Simulation summary

Crystal & Symmetry & System & Method & Remark & Result \\
\hline
gas-phase reaction As(OiPr)3 + NH3 → As(NH2)(OiPr)2 + iPrOH & - & - & ωB97M-V//PBE0-D3(BJ) & not checked against measurements; the barrier from the reactants' complex may be much higher & activation enthalpy at 298 K (one step, from separated reactants) 103.9 kJ/mol; Gibbs energy of activation at 298 K and 1 bar (one step, from separated reactants) 151 kJ/mol; Gibbs energy of activation at 500 K and 1 bar (one step, from separated reactants) 183 kJ/mol; Gibbs energy of activation at 700 K and 1 bar (one step, from separated reactants) 215 kJ/mol \\
Cu on Ta's site in amorphous Ta4N5 & - & mean over sites & PBEsol on r²SCAN geometries & not checked against measurements; a learned potential made the glass; some hops differ from the host atom's; only 2 sites gave a value; sites were chosen for an easy hop of the host's atom & binding energy to a neighbouring Ta vacancy (positive if they attract) -0.58 eV \\
Al2O3/In0.5Ga0.5As(001) stack (As-terminated substrate) & - & In atom (bonded to 1 O at 2.25 Å and 3 As at 2.59 to 2.65 Å; bonded to the added O; 5.5 Å into the In0.5Ga0.5As from the interface) at O on As's site with added H (charge 0; 4.4 Å into the In0.5Ga0.5As from the interface) in a stack & HSE06 ΔSCF & atoms' shifts narrowly missed their lab check; one small model of the interface; the alloy is an ordered stand-in & core-level In 3d binding-energy shift (relative to the mean line inside the In0.5Ga0.5As without the defect) 0.36 eV \\
polar orthorhombic (Pca21) ZrO2 with Y on 12.5% of the cation sites and compensating vacancies on 3.12% of the O sites, with the dopants filling adjacent cation planes in turn, normal to the polar phase's c axis & - & stress-free, Zr28Y4O62 cell, single domain, axis 1 the long one and 3 along the polarization as counted from fluorite & r²SCAN+rVV10 & the polar phase is strongly distorted; functionals disagree widely & clamped-ion piezoelectric constant e33 0.44 C/m²; internal-strain part of the piezoelectric constant e33 0.38 C/m² \\
unpassivated (111)-oriented CoSi2 with a terminal Si-Co-Si trilayer & - & reaction Hf(NMe2)4 → C8H23HfN4* + H* (by C-H scission; Hf(NMe2)4 = tetrakis(dimethylamido)hafnium), in-plane cell area 1.10 nm² & optB88-vdW//r²SCAN+rVV10 & not checked against measurements & reaction energy (from the separated reactants to the adsorbed products) -2.18 eV \\
the reaction SiCl2N(C(CH3)(NCH(CH3)2))(CH(CH3)2)* → iPr-amd* + SiCl2* on Ni-terminated δ-Ni2Si(100) (axes b < a < c) & - & iPr-amd: N,N'-diisopropylacetamidinate & RPBE//rev-vdW-DF2 & - & activation barrier from the adsorbed reactant 0.54 eV \\
TiAlN2 & I4_1/amd & interstitial O atom (O(i)), most stable site, O takes a site of N and pushes that atom out, O next to 2 Al and 3 Ti and 1 N, host N displaced off the lattice sites & r2SCAN meta-GGA & - & Bader charge of O -1.56 e; Bader volume of O 10.7 Å³ \\
iodine transfer from adsorbed SiFI3 to the Si-terminated (10-11) surface of hexagonal MoSi2 to form adsorbed SiFI2 & - & - & optB88-vdW//rev-vdW-DF2 & the same calculation in rev-vdW-DF2 missed its lab check & activation barrier from the adsorbed reactant 0.62 eV; energy of the transition state relative to the gas-phase reactant -0.20 eV \\